According to DFT (r2SCAN), Sr2Cu(BO3)2 in P2_1/c (T/K = 300) has a third-order anharmonic force in classically sampled thermal configurations as a percent of the harmonic force of 15, a percent of heat-carrying phonon scattering due to four-phonon processes of 11 and a 100 × κC/(κP + κC) of 9.
At the r²SCAN+U level, Ni2Ge3O8 in C2/m (at 300 K) shows a third-order anharmonic force in classically sampled thermal configurations as a percent of the harmonic force of 13, a percent of heat-carrying phonon scattering due to four-phonon processes of 3 and a 100 × κC/(κP + κC) of 2.
At the r²SCAN+rVV10 level, Na4La3CeS8 in R-3m (at 600 K) shows a third-order anharmonic force in classically sampled thermal configurations as a percent of the harmonic force of 26 and a percent of heat-carrying phonon scattering due to four-phonon processes of 16.
According to r²SCAN+U, delafossite CoPdO2 in R-3m (at 300 K) has a third-order anharmonic force in classically sampled thermal configurations as a percent of the harmonic force of 12, a percent of heat-carrying phonon scattering due to four-phonon processes of 8 and a 100 × κC/(κP + κC) of 0.00.